Simulation summary

According to r2SCAN+rVV10, monoclinic GdK3F6 (P21/c, #14) has a spin moment at the Gd site of 6.83 μB.

At the PBE level, C15 Pt2Gd shows a spin moment at the Gd site of 6.95 μB.

According to AM05, FeGdO3 perovskite has a spin moment at the Gd site of 6.78 μB and a spin moment at the Fe site of 2.52 μB.

According to rev-vdW-DF2, cubic GdAs (Fm-3m, #225) has a spin moment at the Gd site of 6.93 μB.